Simulation summary

An O atom (bonded to 1 In and 2 Ga; 3.31 Å from the defect) at an O vacancy with one H 2.8 Å away (charge -1; as H on metal; the missing O was bonded to 3 Ga; the metals nearest to the vacant site are Ga at 1.5 Å, Ga at 1.7 Å, Ga at 2.2 Å, Ga at 3.2 Å and Ga at 3.3 Å) in amorphous indium gallium oxide with an atomic In:Ga ratio of 1:5 was studied in DFT (r2SCAN) (remark: such values missed their lab check; a learned potential made the glass; metals trap two of the electrons, and in HSE06 such forms are almost never as stable as charge +1), where its NQCC C_Q for ¹⁷O equals 6.62 MHz and its quadrupole asymmetry parameter η equals 0.26.

An O atom (bonded to 1 In and 2 Ga; 3.22 Å from the defect) at interstitial H (charge -1; as H on metal; nearest metals Ga at 1.7 Å, Ga at 1.8 Å, Ga at 2.6 Å, Zn at 2.7 Å and In at 3.1 Å) in amorphous 1:4:1 indium-gallium-zinc oxide was studied in DFT (r2SCAN) (remark: such values missed their lab check; a learned potential made the glass; usually not the lowest form at this charge), where its NQCC C_Q for ¹⁷O equals 5.74 MHz and its quadrupole asymmetry parameter η equals 0.54.

An O atom (bonded to 2 In and 1 Zn; 3.07 Å from the defect) at an O vacancy with one H 3.7 Å away (charge -1; as H on metal; the missing O was bonded to 4 In; the metals nearest to the vacant site are Ga at 1.7 Å, In at 1.7 Å, In at 1.8 Å, In at 3.2 Å and Zn at 3.6 Å) in amorphous In-Ga-Zn oxide (In:Ga:Zn = 4:1:1) was studied in DFT (r2SCAN) (remark: such values missed their lab check; a learned potential made the glass; it may ionize in a larger cell; metals trap two of the electrons, and in HSE06 such forms are almost never as stable as charge +1), where its NQCC C_Q for ¹⁷O equals 4.85 MHz and its quadrupole asymmetry parameter η equals 0.32.

Within DFT (r2SCAN), an O atom (bonded to 4 In; to 3 In without the defect; 2.77 Å from the defect) at an O vacancy with one H 2.3 Å away (charge -1; as H on metal; the missing O was bonded to 3 In; the metals nearest to the vacant site are In at 1.3 Å, In at 2.0 Å, In at 2.5 Å, In at 3.7 Å and In at 3.8 Å) in amorphous indium gallium oxide with an atomic In:Ga ratio of 3:1 (remark: such values missed their lab check; a learned potential made the glass; the structure isn't a minimum in HSE06; it may ionize in a larger cell; metals trap two of the electrons, and in HSE06 such forms are almost never as stable as charge +1) is found to have a NQCC C_Q for ¹⁷O of 1.59 MHz and a quadrupole asymmetry parameter η of 0.78.

An O atom (bonded to 1 In and 2 Ga; 2.67 Å from the defect) at an O vacancy holding one H (charge -1; as H on metal; the missing O was bonded to 2 In, 1 Ga and 1 Zn; nearest metals In at 1.8 Å, Zn at 1.9 Å, Ga at 2.3 Å, In at 2.6 Å and Zn at 3.0 Å) in amorphous InGaZnO4 was studied in DFT (r2SCAN) (remark: such values missed their lab check; a learned potential made the glass; it may ionize in a larger cell; metals trap two of the electrons, and in HSE06 such forms are almost never as stable as charge +1), where its NQCC C_Q for ¹⁷O equals 6.11 MHz and its quadrupole asymmetry parameter η equals 0.67.

Within HSE06 on r2SCAN geometries, an O atom (bonded to 1 In and 3 Ga; 2.68 Å from the defect) at interstitial H (charge -1; as a hydroxyl; nearest metals Ga at 2.4 Å, Ga at 2.4 Å, Ga at 2.5 Å, Ga at 2.7 Å and In at 2.9 Å) in amorphous indium gallium oxide with an atomic In:Ga ratio of 1:2 (remark: such values missed their lab check; a learned potential made the glass; metals trap two of the electrons, and in HSE06 such forms are almost never as stable as charge +1; includes a lasting rearrangement of the glass) is found to have a NQCC C_Q for ¹⁷O of -1.85 MHz.

An O atom (bonded to 3 In and 1 Zn at 2.14 to 2.30 Å) in amorphous indium zinc oxide with an atomic In:Zn ratio of 2:1 (quenched sample no. 3, free of defects) was studied in DFT (r2SCAN) (remark: such values missed their lab check; a learned potential made the glass), where its NQCC C_Q for ¹⁷O equals 3.90 MHz and its quadrupole asymmetry parameter η equals 0.45.

An O atom (bonded to 2 In, 1 Ga and 1 Zn; 2.76 Å from the defect) at an O vacancy (charge +2; the missing O was bonded to 1 In, 1 Ga and 1 Zn; nearest metals Ga at 2.2 Å, In at 2.5 Å, Zn at 2.6 Å, In at 3.1 Å and Ga at 3.5 Å) in amorphous 3:2:1 indium-gallium-zinc oxide was studied in DFT (r2SCAN) (remark: such values missed their lab check; a learned potential made the glass), where its NQCC C_Q for ¹⁷O equals 1.89 MHz and its quadrupole asymmetry parameter η equals 0.08.

An O atom (bonded to 4 Zn; 2.53 Å from the defect) at interstitial H (charge -1; as H on metal; nearest metals Zn at 1.6 Å, Zn at 1.6 Å, Zn at 2.6 Å, Zn at 2.7 Å and Zn at 2.9 Å) in amorphous indium zinc oxide with an atomic In:Zn ratio of 1:5 was studied in LAK on r2SCAN geometries (remark: such values missed their lab check; a learned potential made the glass; the structure isn't a minimum in HSE06; usually not the lowest form at this charge; includes a lasting rearrangement of the glass), where its NQCC C_Q for ¹⁷O equals 2.55 MHz.

Within DFT (r2SCAN), an O atom (neighbours Ga at 1.87 Å (which has 5 O), Zn at 1.95 Å (4 O), In at 2.03 Å (5 O); 2.87 Å from the defect) at interstitial H (charge -1; as H on metal; nearest metals Zn at 1.5 Å, Zn at 1.8 Å, Zn at 1.9 Å, Zn at 2.9 Å and Zn at 3.4 Å) in amorphous 2:1:3 indium-gallium-zinc oxide (remark: such values missed their lab check; a learned potential made the glass; usually not the lowest form at this charge; includes a lasting rearrangement of the glass) is found to have a NQCC C_Q for ¹⁷O of 4.24 MHz and a quadrupole asymmetry parameter η of 0.30.

Within HSE06 on r2SCAN geometries, an O atom (bonded to 2 Ga and 1 Zn at 1.83 to 1.95 Å) in amorphous Ga-Zn oxide (Ga:Zn = 1:1) (defect-free, quenched sample 5) (remark: such values missed their lab check; a learned potential made the glass) is found to have a NQCC C_Q for ¹⁷O of 5.90 MHz.

An O atom (of a hydroxyl; neighbours In at 2.20 Å (which has 6 O), In at 2.22 Å (6 O); H at 0.974 Å; 0.97 Å from the defect) at interstitial H (charge +1; as a hydroxyl; nearest metals Ga at 2.6 Å, In at 2.7 Å, In at 2.7 Å, Zn at 3.2 Å and Ga at 3.2 Å) in amorphous 2:3:1 indium-gallium-zinc oxide was studied in DFT (r2SCAN) (remark: such values missed their lab check; a learned potential made the glass; includes a lasting rearrangement of the glass; the sign means little, as η is near 1), where its NQCC C_Q for ¹⁷O equals -5.95 MHz and its quadrupole asymmetry parameter η equals 0.91.

An O atom (bonded to 4 In; 3.08 Å from the defect) at an O vacancy (charge +2; the missing O was bonded to 4 In; nearest metals In at 2.3 Å, In at 2.5 Å, In at 2.7 Å, In at 2.8 Å and Zn at 3.1 Å) in amorphous In-Zn oxide (In:Zn = 1:1) was studied in DFT (r2SCAN) (remark: such values missed their lab check; a learned potential made the glass; includes a lasting rearrangement of the glass), where its NQCC C_Q for ¹⁷O equals 2.19 MHz and its quadrupole asymmetry parameter η equals 0.67.

An O atom (neighbours Zn at 1.94 Å (which has 4 O), Zn at 1.96 Å (3 O), In at 2.26 Å (5 O), In at 2.32 Å (6 O); 2.61 Å from the defect) at an O vacancy holding one H (charge +1; as H on metal; the missing O was bonded to 4 Zn; nearest metals Zn at 1.9 Å, Zn at 1.9 Å, Zn at 2.0 Å, Zn at 2.5 Å and Zn at 3.5 Å) in amorphous In-Zn oxide (In:Zn = 1:2) was studied in LAK on r2SCAN geometries (remark: such values missed their lab check; a learned potential made the glass), where its NQCC C_Q for ¹⁷O equals -1.44 MHz and its quadrupole asymmetry parameter η equals 0.36.

Within DFT (r2SCAN), an O atom (bonded to 3 Ga; 3.60 Å from the defect) at interstitial H (charge -1; as a hydroxyl; nearest metals Ga at 2.5 Å, Ga at 2.5 Å, Ga at 2.7 Å, Ga at 3.2 Å and Ga at 3.2 Å) in non-crystalline Ga2O3 (remark: such values missed their lab check; a learned potential made the glass; metals trap two of the electrons) is found to have a NQCC C_Q for ¹⁷O of 6.14 MHz and a quadrupole asymmetry parameter η of 0.39.

An O atom (bonded to 3 In and 1 Ga; 3.59 Å from the defect) at interstitial H (charge -1; as H on metal; nearest metals In at 1.8 Å, Zn at 2.7 Å, In at 2.9 Å, In at 3.3 Å and Ga at 3.3 Å) in amorphous 10:1:1 indium-gallium-zinc oxide was studied in LAK on r2SCAN geometries (remark: such values missed their lab check; a learned potential made the glass; the structure isn't a minimum in HSE06; usually not the lowest form at this charge), where its NQCC C_Q for ¹⁷O equals -2.19 MHz.